Simulation summary

Mg2VO3 (C2/m) by DFT (PBEsol) => lattice constant a 5.022 Å, unit-cell parameter b 2.998 Å, lattice constant c 7.428 Å
WMoGe4, film with its surfaces parallel to the (110) planes, roughly 9 angstroms thick by PBEsol+DMFT => maximum dynamically screened moment of a d shell in the paramagnetic state 0.181 Bohr magnetons, maximum instantaneous local moment of a d shell 1.788 Bohr magnetons, mass enhancement factor 1.058
MgZnSn (Cmc2_1), Co atom occupying a Zn lattice site, 1 out of 8 by GAM (remark: doubtful: it includes the strain energy of another functional's geometry) => substitution energy 0.22 eV
AgCu4Bi (F-43m) by HSE03 (remark: doubtful) => near-Fermi-level density of states (DOS, window half-width ≈ 0.4 eV) 0.166 states/eV per atom
michenerite (PdBiTe) by PET-MAD-S 1.6 (machine-learned potential) => ΔHf -0.37 eV/atom
Ag2HgI4 (I-42m), (101) surface, 17.0 Å film by GAM => electron affinity χ 4.21 eV
monoclinic As2Te3, vanadium atom occupying an As lattice site (6-fold site), 1 out of 12 by rVV10 => substitution energy -0.41 eV
Si2S3Se (Cm), Cl atom occupying a S lattice site (site 2 of 3), 1 out of 24 by PBE0 => calculated largest Eg near the Fermi energy 2.622 eV, calculated energy separation between the highest filled and lowest empty states 1.671 eV, total spin moment per cell 1 Bohr magnetons, max. atomic spin moment ms 0.148 Bohr magnetons